Simulation summary

According to optB88-vdW//r2SCAN+rVV10, butanal adsorbed on amorphous SiO2 with 4.1 OH per nm² (1.45 nm² cell) (remark: not checked against measurements; one patch of a glass that a learned potential made; the slab has a lower form) has a molecular adsorption energy (negative if bound) of -1.36 eV.

According to optB88-vdW//r2SCAN+rVV10, MoOF4 adsorbed on a full inhibitor layer of acetic acid (bound by AcOH + NH2* → C2H3O2* + NH3; 4.3 per nm²), less one molecule per cell, on amorphous Si3N4 with surface densities of 4.3 NH2 and 4.3 NH per nm² (supercell area of 1.16 nm²) (remark: not checked against measurements; one patch of a glass that a learned potential made; the slab has a lower form) has a molecular adsorption energy (negative if bound) of -1.25 eV.

At the rev-vdW-DF2//r2SCAN+rVV10 level, Mo(CO)6 adsorbed on a full inhibitor layer of benzaldehyde (bound by benzaldehyde → C7H5O* + ½ H2; 2.0 per nm²), less one molecule per cell, on pristine W(110) (supercell area of 1.48 nm²) (remark: not checked against measurements; the adsorbed molecule has taken so much charge that it has all but reacted) shows a molecular adsorption energy (negative if bound) of -4.74 eV.

According to optB88-vdW//r2SCAN+rVV10, trichloro(cyclopentadienyl)hafnium adsorbed on a full inhibitor layer of (dimethylamino)trimethylsilane (bound by SiMe3(NMe2) → SiC5H14N* + ½ H2; 1.9 per nm²) on pristine Ru(0001) (supercell area of 1.57 nm²) (remark: not checked against measurements; it binds more strongly between the inhibitors) has a molecular adsorption energy (negative if bound) of -0.64 eV.

At the r2SCAN+rVV10 level, (tert-butyl)(dimethylamino)dimethylsilane adsorbed on bare TiN(100) (1.16 nm² cell) (remark: not checked against measurements) shows a molecular adsorption energy (negative if bound) of -1.10 eV.

At the rev-vdW-DF2//r2SCAN+rVV10 level, HCOOH adsorbed on a-HfO2 (6.7 OH/nm²) (supercell area of 1.19 nm²) (remark: not checked against measurements; one patch of a glass that a learned potential made) shows a molecular adsorption energy (negative if bound) of -1.07 eV.